Relaxed structures from a DFT study of Zn substituting for Al at the Σ5 (310)[001] symmetric tilt grain boundary in L12 Al3Sc

They can include metastable forms and reference structures, such as a clean host or a free molecule. Learned potentials proposed many of the starting structures, and made any amorphous part.

A bicrystal and its third vector (Al131Sc44Zn), relaxed in r2SCAN:
176
Lattice="8.1732 0 0 4.0866 12.923 0.0075 0.0001 0.0168 29.1134" pbc="T T T"
Al 3.064 8.68 0.648
Al 7.151 8.68 0.648
Al 3.064 2.186 0.863
Al 7.151 2.186 0.863
Al 1.021 0.282 1.244
Al 5.108 0.281 1.243
Al 5.108 6.67 1.207
Al 9.194 6.67 1.208
Al 3.064 4.718 1.861
Al 7.151 4.718 1.861
Sc 7.151 11.264 1.944
Sc 11.238 11.264 1.944
Al 5.108 9.31 2.429
Al 9.194 9.31 2.429
Al 1.021 2.926 2.501
Al 5.108 2.925 2.501
Sc 3.064 7.357 3.215
Sc 7.151 7.357 3.215
Al 3.064 0.919 3.251
Al 7.151 0.919 3.251
Al 5.108 11.907 3.849
Al 9.194 11.907 3.849
Al 5.108 5.432 3.855
Al 9.194 5.432 3.856
Sc 3.064 3.519 4.533
Sc 7.151 3.519 4.533
Al 7.151 9.948 4.487
Al 11.237 9.948 4.487
Al 1.021 1.565 5.148
Al 5.108 1.565 5.148
Al 5.108 8.015 5.146
Al 9.194 8.014 5.146
Al 3.064 6.082 5.81
Al 7.151 6.082 5.81
Sc 7.151 12.544 5.783
Sc 11.238 12.544 5.783
Al 5.108 10.596 6.43
Al 9.194 10.597 6.43
Al 5.108 4.153 6.466
Al 9.194 4.153 6.466
Al 3.065 2.204 7.106
Al 7.151 2.204 7.106
Sc 3.064 8.655 7.106
Sc 7.151 8.655 7.106
Al 1.021 0.268 7.728
Al 5.108 0.265 7.729
Al 5.108 6.72 7.74
Al 9.194 6.721 7.74
Sc 3.064 4.785 8.416
Sc 7.151 4.785 8.416
Al 7.152 11.243 8.365
Al 11.237 11.243 8.365
Al 5.108 9.289 9.041
Al 9.194 9.289 9.042
Al 1.021 2.844 9.06
Al 5.108 2.844 9.061
Sc 3.063 0.89 9.669
Sc 7.152 0.89 9.669
Al 3.064 7.357 9.74
Al 7.152 7.357 9.74
Al 5.108 11.895 10.293
Al 9.194 11.894 10.297
Al 5.108 5.466 10.356
Al 9.194 5.465 10.357
Sc 7.152 9.955 10.905
Sc 11.237 9.955 10.906
Al 3.064 3.437 11.005
Al 7.151 3.437 11.005
Al 1.021 1.515 11.643
Al 5.108 1.514 11.643
Al 5.108 8.059 11.749
Al 9.194 8.066 11.759
Al 7.155 12.475 12.312
Al 11.234 12.475 12.312
Sc 3.064 6.02 12.367
Sc 7.151 6.02 12.367
Al 5.108 4.03 12.673
Al 9.194 4.03 12.673
Al 5.108 10.669 12.777
Al 9.194 10.666 12.8
Sc 3.068 2.227 13.787
Sc 7.148 2.227 13.787
Al 1.021 0.189 14.019
Al 5.108 0.176 14.03
Sc 3.074 8.951 14.125
Sc 7.141 8.951 14.125
Al 5.108 6.821 14.183
Al 9.194 6.828 14.182
Al 5.107 4.273 15.2
Al 9.194 4.273 15.199
Zn 9.194 10.736 15.405
Al 5.108 10.755 15.421
Al 3.063 6.287 15.765
Al 7.152 6.287 15.765
Al 7.157 12.654 15.804
Al 11.231 12.654 15.804
Al 5.108 8.238 16.415
Al 9.194 8.256 16.4
Sc 1.021 1.688 16.496
Sc 5.108 1.692 16.494
Al 3.063 3.645 16.98
Al 7.152 3.645 16.98
Al 7.156 10.041 17.045
Al 11.233 10.041 17.045
Sc 5.108 5.602 17.765
Sc 9.194 5.602 17.764
Al 5.108 12.037 17.804
Al 9.194 12.027 17.775
Al 3.066 1.047 18.398
Al 7.149 1.047 18.398
Al 3.064 7.532 18.397
Al 7.152 7.532 18.397
Al 1.021 3.009 19.035
Al 5.108 3.009 19.036
Sc 5.108 9.441 19.085
Sc 9.194 9.439 19.084
Al 3.064 4.943 19.695
Al 7.151 4.943 19.695
Al 7.154 11.392 19.693
Al 11.235 11.392 19.693
Sc 1.021 0.414 20.334
Sc 5.108 0.412 20.33
Al 5.108 6.877 20.36
Al 9.194 6.878 20.358
Al 3.066 2.361 20.978
Al 7.15 2.361 20.978
Al 3.064 8.807 21.014
Al 7.151 8.807 21.014
Sc 5.108 4.302 21.655
Sc 9.194 4.301 21.654
Al 5.108 10.753 21.654
Al 9.194 10.754 21.652
Al 3.064 6.238 22.287
Al 7.151 6.238 22.287
Al 7.151 12.69 22.276
Al 11.237 12.69 22.276
Al 1.021 1.714 22.914
Al 5.108 1.714 22.912
Sc 5.108 8.173 22.965
Sc 9.194 8.174 22.965
Al 3.064 3.668 23.588
Al 7.151 3.668 23.588
Al 7.151 10.115 23.608
Al 11.238 10.115 23.608
Sc 5.108 12.068 24.215
Sc 9.194 12.068 24.216
Al 5.108 5.602 24.286
Al 9.194 5.602 24.286
Al 3.064 1.063 24.842
Al 7.151 1.063 24.842
Al 3.064 7.494 24.904
Al 7.151 7.494 24.904
Sc 1.021 3.004 25.453
Sc 5.108 3.004 25.452
Al 5.108 9.523 25.555
Al 9.194 9.523 25.554
Al 7.151 11.442 26.19
Al 11.238 11.442 26.19
Al 3.064 4.9 26.304
Al 7.151 4.9 26.304
Al 1.021 0.482 26.86
Al 5.108 0.483 26.861
Sc 5.108 6.94 26.909
Sc 9.194 6.939 26.909
Al 3.064 8.925 27.228
Al 7.151 8.925 27.228
Al 3.064 2.295 27.331
Al 7.151 2.295 27.331
Sc 5.108 10.731 28.337
Sc 9.194 10.731 28.336
Al 7.151 12.774 28.568
Al 11.238 12.774 28.568
Sc 5.108 4.027 28.685
Sc 9.194 4.026 28.685
Al 3.064 6.158 28.732
Al 7.151 6.158 28.732

A bicrystal and its third vector (Al65Sc22Zn), relaxed in r2SCAN:
88
Lattice="4.0866 0 0.0001 0 12.923 0.0147 0.0006 0.0331 29.1044" pbc="T T T"
Al 3.064 8.683 0.651
Al 3.065 2.182 0.864
Al 1.021 0.283 1.242
Al 1.021 6.674 1.209
Al 3.065 4.718 1.863
Sc 3.065 11.269 1.946
Al 1.021 9.315 2.431
Al 1.021 2.928 2.505
Sc 3.065 7.36 3.218
Al 3.065 0.923 3.255
Al 1.021 5.436 3.857
Al 1.021 11.911 3.852
Sc 3.065 3.523 4.538
Al 3.065 9.954 4.49
Al 1.021 8.019 5.148
Al 1.021 1.569 5.154
Al 3.065 6.085 5.813
Sc 3.065 12.549 5.789
Al 1.021 10.601 6.434
Al 1.022 4.157 6.471
Al 3.065 2.208 7.112
Sc 3.065 8.659 7.108
Al 1.022 0.27 7.735
Al 1.021 6.724 7.744
Sc 3.065 4.79 8.419
Al 3.065 11.248 8.371
Al 1.022 9.292 9.047
Al 1.022 2.849 9.066
Sc 3.065 0.895 9.677
Al 3.065 7.362 9.742
Al 1.022 11.9 10.305
Al 1.021 5.471 10.361
Sc 3.065 9.962 10.914
Al 3.065 3.441 11.01
Al 1.022 1.516 11.652
Al 1.021 8.07 11.754
Al 3.065 12.478 12.32
Sc 3.065 6.028 12.37
Al 1.021 4.034 12.675
Al 1.021 10.675 12.8
Sc 3.065 2.228 13.796
Al 1.022 0.182 14.04
Sc 3.065 8.969 14.116
Al 1.022 6.847 14.181
Al 1.022 4.298 15.197
Zn 1.02 10.755 15.405
Al 3.065 6.318 15.762
Al 3.066 12.668 15.806
Al 1.023 8.287 16.392
Sc 1.023 1.716 16.491
Al 3.066 3.671 16.975
Al 3.065 10.077 17.029
Sc 1.023 5.634 17.757
Al 1.023 12.053 17.771
Al 3.066 1.074 18.391
Al 3.066 7.569 18.376
Al 1.023 3.038 19.029
Sc 1.022 9.468 19.077
Al 3.066 4.97 19.686
Al 3.066 11.419 19.68
Sc 1.023 0.441 20.325
Al 1.023 6.908 20.349
Al 3.066 2.389 20.971
Al 3.066 8.837 21.004
Sc 1.023 4.331 21.647
Al 1.022 10.782 21.643
Al 3.066 6.267 22.278
Al 3.066 12.718 22.267
Al 1.023 1.743 22.906
Sc 1.023 8.202 22.955
Al 3.066 3.699 23.581
Al 3.066 10.143 23.597
Sc 1.023 12.095 24.207
Al 1.023 5.633 24.279
Al 3.066 1.091 24.838
Al 3.066 7.524 24.896
Sc 1.023 3.034 25.446
Al 1.023 9.55 25.545
Al 3.066 11.47 26.182
Al 3.066 4.93 26.296
Al 1.023 0.511 26.854
Sc 1.023 6.969 26.901
Al 3.066 8.953 27.222
Al 3.066 2.325 27.324
Sc 1.023 10.76 28.331
Al 3.066 12.803 28.56
Sc 1.023 4.06 28.678
Al 3.066 6.192 28.725
